First-principles data

When diffusion of the Si self-interstitial in bulk Pnma NiSi is calculated with r2SCAN+rVV10 (remark: the same calculation in r2SCAN missed its lab check; the defect's lowest form includes an antisite, and might come apart), the energy barrier for migration is 1.16 eV.
We ran transition-state theory on optB88-vdW//r2SCAN+rVV10 on the reaction O-H* + MoF6 → O-MoF5* + HF on amorphous RuO2 film on Ru(0001) bearing 3.8 OH/nm² (model of the native oxide on Ru) (1.57 nm² cell, gas at 10 Pa) (remark: r2SCAN+rVV10 missed its lab check on sticking probabilities; a higher saddle may lie on the way; a structure isn't fully relaxed; its electronic state is in doubt; one patch of a glass that a learned potential made; the reference surface relaxed to a lower form) and found that its log10 of the site-normalized net reaction rate in s⁻¹ at 150 °C, with competing channels neglected is 4.2, its log10 of the site-normalized net reaction rate in s⁻¹ at 250 °C, with competing channels neglected is 4.2, its log10 of the site-normalized net reaction rate in s⁻¹ at 350 °C, with competing channels neglected is 4.2 and its log10 of the site-normalized net reaction rate in s⁻¹ at 450 °C, with competing channels neglected is 4.1.
When SiH(CH3)3* dissociation into SiH(CH3)2* and CH3* on Ru(0001) is calculated with rev-vdW-DF2 (remark: this method missed its lab check; it probably has a faster way to split), the activation barrier relative to the adsorbed reactant is 0.74 eV and the saddle-point energy with respect to the gaseous reactant is 0.31 eV.
We ran LAK on r2SCAN geometries on a Zn atom (bonded to 4 O; 2.91 Å from the defect) at interstitial H (charge -1; as a hydroxyl; nearest metals Ga at 2.4 Å, Zn at 2.4 Å, Zn at 2.6 Å, Zn at 2.7 Å and Zn at 2.9 Å) in a-In–Ga–Zn–O with cation ratio In:Ga:Zn = 2:1:2 (remark: such values missed their lab check; a learned potential made the glass; metals trap two of the electrons, and in HSE06 such forms are almost never as stable as charge +1; includes a lasting rearrangement of the glass) and found that its ⁶⁷Zn quadrupole coupling constant (C_Q) is -19.7 MHz.
We ran transition-state theory on r2SCAN+rVV10 on butylsilane adsorbed on non-crystalline SiO2 with 4.1 surface OH groups per square nanometer (1.45 nm² cell) (remark: not checked against measurements; one patch of a glass that a learned potential made; the slab has a lower form) and found that its Arrhenius activation energy E_a,des for desorption of the intact molecule, T = 250 °C is 0.60 eV, its log10(A_des / s⁻¹) for molecular desorption at 250 °C is 17.3, its common logarithm of k_des in s⁻¹ for the molecularly adsorbed species leaving intact at 150 °C is 10.2, its common logarithm of k_des in s⁻¹ for the molecularly adsorbed species leaving intact at 250 °C is 11.6, its common logarithm of k_des in s⁻¹ for the molecularly adsorbed species leaving intact at 350 °C is 12.5 and its common logarithm of k_des in s⁻¹ for the molecularly adsorbed species leaving intact at 450 °C is 13.1.
We ran DFT-HSE06 on strontium- and zirconium-codoped wurtzite GaN, with 12.5% and 12.5% of cation sites occupied, respectively (stress-free, one quasi-random Ga36Sr6Zr6N48 cell) (remark: not checked against measurements) and found that its kt2 (electromechanical coupling) is 2.9 %.
When the reaction Si-O + H2O → Si-OH + H-O of one molecule with one Si-O bond in glassy phosphosilicate network of composition Si32P4O74 with 0.125 P atoms per Si (at one 1.62 Å bond picked as typical, with the attacked Si bonded to 4 O, and the leaving O to 2 Si at an angle of 148° to the bond) is calculated with PBE0-D3(BJ) on r2SCAN+rVV10 geometries (remark: the same calculation in r2SCAN+rVV10 missed its lab check on reaction energies; the glass is a bond-switching model), the reaction energy relative to the gas-phase molecule and the pristine glass (negative = exothermic) is 0.54 eV.
We ran DFT-PBEsol on O interstitial in a TiN(111)/monoclinic HfO2(001)/TiN(111) stack (0.9 Å from the electrode's outer plane at interface 1, 6.3×10¹³ per cm²) (remark: one site in one model; the oxide holds a little charge at the Fermi level; only its sign was checked against measurements) and found that its electron injection barrier shift (positive = EWF increase) is 0.04 eV.
When the Σ17 (530)[001] symmetric tilt grain boundary in C11b MoSi2 is calculated with RPBE (remark: not checked against measurements), the work of separation of the interface is 2.76 J/m^2.
We ran DFT-HSE06 on Mn on Hf's site in HfZrO4 in Pc (net spin 4 μB at charge -1 and 5 μB at charge -2) and found that its (−2/−1) charge transition level above the VBM is 2.71 eV and its (−2/−1) charge transition level below the CBM is 2.91 eV.
We ran B2GP-PLYP-D3(BJ)//ωB97X-D3(BJ) on the gas-phase dissociative electron attachment e⁻ + InCl2(OPh) → InCl(OPh)⁻ + Cl (remark: not checked against measurements) and found that its thermochemical threshold at 0 K is 0.16 eV.
We ran DLPNO-CCSD(T)/CBS//B3LYP-D4 plus ωB97M-V/SMD solvation on the aqueous cleavage of the Si-O bond of Si(OH)3-OSi(OH)3 (a cluster model of SiO2) by acid hydrolysis with H3O⁺ (3 further explicit waters, etchant at 1 mol/L, an alternative to the lowest path found, associative path) (remark: this method missed its lab check; probably too high, as the hydronium must stay beside the bond) and found that its Gibbs free energy barrier at 25 °C (largest rise from the reactants or any preceding minimum) is 97.5 kJ/mol.
We ran ωB97M-V/SMD//B3LYP-D4 on the aqueous cleavage of the Si-Cl bond of Si(OSiH3)3-Cl (a cluster model of SiO2 with leftover Cl) by water (helped by HF) (3 further explicit waters, etchant at 1 mol/L, associative path) (remark: this method missed its lab check) and found that its gas-phase electronic contribution to the activation free energy at 25 °C is -7.6 kJ/mol, its continuum solvation term of the activation Gibbs energy ΔG‡ at 25 °C is -12.2 kJ/mol, its zero-point correction to the Gibbs free energy barrier at 25 °C is 11.2 kJ/mol, its thermal correction to ΔH‡ at 25 °C (ZPE not included) is -1.5 kJ/mol and its entropy term (-TΔS) of the free energy barrier at 25 °C is 64.1 kJ/mol.
We ran scalar-relativistic MP2 on an isolated neutral Mo–In atom pair (lowest electronic state found, relative to the separate atoms) (remark: not checked against measurements) and found that its interatomic potential at 0.4 Å is 5630.3 eV, its interatomic potential at 0.45 Å is 4016.3 eV, its interatomic potential at 0.5 Å is 2969.9 eV, its interatomic potential at 0.6 Å is 1708.2 eV, its interatomic potential at 0.7 Å is 999.3 eV and its interatomic potential at 0.8 Å is 586.4 eV.
When the aqueous equilibrium [Ge(OH)6]²⁻ + H4SiO4 ⇌ [Ge(H2SiO4)(OH)4]²⁻ + 2 H2O (ligand, in any protonation state: silicate) is calculated with ωB97M-V/SMD//B3LYP-D4 with 12 explicit outer waters (remark: not checked against measurements, and ωB97M-V/SMD's mean absolute error on binding constants is 1.8 log units), the decadic logarithm of K_eq at 25 °C is 2.2 and the standard Gibbs energy of reaction (Δ_rG°) at 25 °C is -12.8 kJ/mol.
When Cl at an interstitial site (Cl(i)) in hexagonal TaN in P-62m, No. 189 (most stable site, Cl taken from Cl2 gas) is calculated with RPBE on rescaled r2SCAN geometries (remark: not checked against measurements; the small cell strains the interstitial, raising its energy), the solution energy without ZPE correction is 6.81 eV and the energy of dissolution (r2SCAN ZPVE included) is 6.87 eV.
When the gas-phase dissociative ionization e⁻ + IrCl2Br2 → IrClBr2⁺ + Cl + 2 e⁻ is calculated with r2SCAN-D4//ωB97X-D3(BJ) (remark: not checked against measurements; a ground state's spin is unsure), the thermochemical threshold at 0 K is 11.39 eV.
We ran HSE06 ΔSCF on r2SCAN geometries on an In atom (with a share of the trapped electrons; neighbours O at 2.08, 2.20 and 2.32 Å; nearest metal In at 3.14 Å; 1.65 Å from the defect) at an O vacancy (charge 0; the missing O was bonded to 2 In and 1 Ga; nearest metals In at 1.7 Å, In at 1.8 Å, Ga at 2.4 Å, In at 3.0 Å and Ga at 3.4 Å) in a-In–Ga–Zn–O with cation ratio In:Ga:Zn = 3:2:1 (remark: not checked against measurements; a learned potential made the glass) and found that its XPS chemical shift ΔE_b of the In 3d level relative to its mean in the defect-free film is -0.73 eV.
We ran CCSD(T)//ωB97X-D3(BJ) on the gas-phase reaction e + BCl2 → BCl + Cl⁺ + 2e (remark: not checked against measurements) and found that its thermochemical threshold at 0 K is 16.19 eV.
When the Cl⁻ + IrHCl⁺ ion-pair channel of gas-phase IrHCl2 under electron impact is calculated with ωB97M-V//ωB97X-D3(BJ) (remark: not checked against measurements), the thermochemical threshold at 0 K is 9.18 eV.
We ran harmonic transition-state theory on r2SCAN+rVV10//rev-vdW-DF2 on the reaction CH3OH* → CH3O* + H* on Ru/Si-terminated CsCl-type RuSi(110) (remark: the same calculation in rev-vdW-DF2 missed its lab check on barriers) and found that its base-10 logarithm of the forward reaction rate constant in s⁻¹ at 200 °C is 5.3, its base-10 logarithm of the forward reaction rate constant in s⁻¹ at 300 °C is 6.5, its base-10 logarithm of the forward reaction rate constant in s⁻¹ at 400 °C is 7.5, its log10(k_rev/s⁻¹) at 300 °C, per site at unit coverages is 4.1 and its log10 of the reactive sticking probability at 300 °C is -3.8.
When the reaction O-H* + Ru(EtCp)2 → O-Ru(EtCp)* + EtCpH (Ru(EtCp)2 = bis(ethylcyclopentadienyl)ruthenium) at a full inhibitor layer of acetylacetone (enol) (bound by Hacac + OH* → C5H7O2* + H2O; 3.1 per nm²) on non-crystalline Ta2O5 with 4.7 surface OH groups per square nanometer (1.27 nm² cell) is calculated with ωB97M-V//r2SCAN+rVV10 (remark: not checked against measurements; one patch of a glass that a learned potential made; the slab has a lower form), the reaction energy from the separated reactants to the adsorbed products is 1.08 eV and the reaction energy including product desorption, relative to the separated reactants is 1.59 eV.
We ran DFT-r2SCAN on an In atom (with a share of the trapped electrons; neighbours O at 2.10, 2.18, 2.23 and 2.26 Å; nearest metal In at 2.79 Å; 2.48 Å from the defect) at interstitial H (charge -1; as a hydroxyl; nearest metals In at 2.5 Å, Zn at 2.7 Å, Zn at 2.7 Å, Zn at 2.7 Å and Zn at 2.7 Å) in a-In–Ga–Zn–O with cation ratio In:Ga:Zn = 1:1:4 (remark: not checked against measurements; a learned potential made the glass; metals trap two of the electrons, and in HSE06 such forms are almost never as stable as charge +1; includes a lasting rearrangement of the glass; without the cell's charged background, about 0.2 eV higher per unit of positive charge; with the core hole its sign may differ) and found that its initial-state In 1s core-level shift (CLS) from the mean In binding energy in the defect-free film is 0.13 eV and its In 1s BE shift (initial state only, same atom, defective minus pristine) is 0.01 eV.
When the NiAl(110) slab with one B atom substituted at the Ni site 0.2 Å below its Al/Ni-terminated surface is calculated with rev-vdW-DF2, the vertical offset of B above the highest atoms of the clean substrate is -0.36 Å, the Δr(B) relative to the lattice site is 0.75 Å, the d_min(B–Ni) is 2.13 Å, the d_min(B–Al) is 2.18 Å, the net Bader charge of B is -1.57 e and the largest host-lattice atomic displacement u_max is 0.40 Å.